Computed values

Q: What does DFT (r2SCAN) give for AlSiCN (space group P3m1)?
A: The volumetric mass density is 3.24 g/cm^3 and the cohesion energy is 6.10 eV per atom.

Task: estimate the DFT (r2SCAN) result for SrAu$_4$Zn (space group P-6m2).
Answer: volumetric mass density 12.48 g/cm^3, formation energy ΔE$_{cp}$ relative to the most competing phases 60 meV per atom, cohesion energy 3.29 eV per atom and DOS at E$_F$ 0.36 per eV per atom

Task: estimate the SCAN result for NbON (space group I41md).
Answer: volumetric mass density 5.19 g/cm^3

Task: estimate the DFT (r2SCAN) result for Co5Te8 (space group P-3m1).
Answer: volumetric mass density 7.77 g/cm^3, formation energy ΔE$_{cp}$ relative to the most competing phases 19 meV per atom, cohesion energy 3.35 eV per atom and DOS at E$_F$ 0.27 per eV per atom

Q: What does DFT (r2SCAN) give for K$_7$BaHfNb$_7$O$_{24}$ (space group R3m)?
A: The volumetric mass density is 5.09 g/cm^3, the formation energy ΔE$_{cp}$ relative to the most competing phases is -1 meV per atom and the cohesion energy is 6.08 eV per atom.

Task: estimate the r²SCAN+D4 result for 2H-NbSe$_2$ (space group P6$_3$/mmc) (no spin).
Answer: volumetric mass density 6.23 g/cm^3 and DOS at E$_F$ 0.926 per eV per atom
In the lab, NbSe2 (P63/mmc) shows a density of 6.28 g/cm³.

Task: estimate the r²SCAN+U result for Ba$_3$WO$_6$ (space group I4/m).
Answer: volumetric mass density 6.90 g/cm^3 and formation energy ΔE$_{cp}$ relative to the most competing phases 27 meV per atom

Q: What does r²SCAN+rVV10 give for CsTbO$_2$ (space group P6$_3$/mmc)?
A: The volumetric mass density is 7.31 g/cm^3 and the formation energy ΔE$_{cp}$ relative to the most competing phases is -64 meV per atom.